Calculated properties

- F substituting for O in a TiN(001)/monoclinic HfO<sub>2</sub>(010)/TiN(001) stack carrying 3.7 extra O atoms per nm², at interface 1, 2.0 Å away from the last atomic plane of the electrode, bonded to 2×Hf and 1×Ti, 9.4×10¹³ cm⁻²: LAK (remark: one site in one model; not checked against measurements) formation energy at the metal gate Fermi level, chemical potentials from F<sub>2</sub> and O<sub>2</sub> molecules -0.23 eV
- Y on Zr's site in a stack of monoclinic ZrO2(010) between TiN(001) electrodes with 5.5 more O per nm², 2.9 Å from the electrode's outer plane at interface 1, at a site bonded to 7 O, 9.2×10¹³ per cm²: r2SCAN (remark: one site in one model; not checked against measurements) formation energy at the electrode's Fermi level (against hcp Y and hcp Zr) -0.18 eV